First-principles data

r²SCAN+rVV10 predicts that monoclinic LaAs2 (P2_1/c, monoclinic) has an electron effective mass of 0.46 mₑ.